Computed values

4H-cadmium(II) bromide
functional: HSE06+D3
V/N: 28.0 A^3/atom